* AgBSe2, Al substituting for B in a sheet, 1 in 8: LDA (remark: doubtful) VBM depth below vacuum 5.56 eV
* InAsF6 (space group R-3), (11-20) surface, 3.8 Å film: r2SCAN+SOC VBM depth below vacuum 8.00 eV
* SrSn2As2 (11-20) (space group R-3m, rhombohedral), 4.2 Å thin film: HISS+SOC VBM depth below vacuum 3.97 eV
* MgCd2Cl6, two-dimensional crystal: HSEsol VBM depth below vacuum 8.90 eV